Computed values

gas-phase dissociative attachment (e + FeF(CO)3 → CO + FeF(CO)2⁻) by r²SCAN-D4//ωB97X-D3(BJ) (remark: not checked against measurements; a ground state's spin is unsure) => thermodynamic threshold energy at 0 K -1.20 eV
the gas-phase dissociative electron attachment e⁻ + AlMe2(CH2Ph) → AlMe2⁻ + CH2Ph by B2GP-PLYP-D3(BJ)//ωB97X-D3(BJ) (remark: not checked against measurements; spin-contaminated) => thermodynamic threshold energy at 0 K 2.35 eV
the gas-phase dissociative ionization e⁻ + MoBr(CO)2 → Mo(CO)2 + Br⁺ + 2 e⁻ by B2GP-PLYP-D3(BJ)//ωB97X-D3(BJ) (remark: not checked against measurements; a ground state's spin is unsure) => thermodynamic threshold energy at 0 K 15.30 eV
the gas-phase dissociative ionization e⁻ + AsOF2 → AsOF + F⁺ + 2 e⁻ by CCSD(T)//ωB97X-D3(BJ) (remark: not checked against measurements) => thermodynamic threshold energy at 0 K 19.69 eV
gas-phase dissociative attachment (e + GeCl(NH2)3 → NH2 + GeCl(NH2)2⁻) by ωB97M-V//ωB97X-D3(BJ) (remark: not checked against measurements) => thermodynamic threshold energy at 0 K 1.20 eV
gas-phase DI channel e⁻ + WO2Cl → 2e⁻ + WO2⁺ + Cl by ωB97M-V//ωB97X-D3(BJ) (remark: not checked against measurements) => thermodynamic threshold energy at 0 K 13.68 eV
gas-phase ion-pair dissociation e⁻ + AlHI → AlH⁺ + I⁻ + e⁻ by B2GP-PLYP-D3(BJ)//ωB97X-D3(BJ) (remark: not checked against measurements) => thermodynamic threshold energy at 0 K 7.45 eV
ionizing collision of an electron with a free TaO(OH)2 molecule producing Ta(OH)2 + O⁺ + 2e by B2GP-PLYP-D3(BJ)//ωB97X-D3(BJ) (remark: not checked against measurements; a ground state's spin is unsure; spin-contaminated) => thermodynamic threshold energy at 0 K 21.62 eV